{"compound": "Bi3SbSe2Te4", "space_group": "R3m, rhombohedral", "method": "DD-r²SCANH", "computed smallest valence-to-conduction band gap at the same k-point [eV]": 0.855}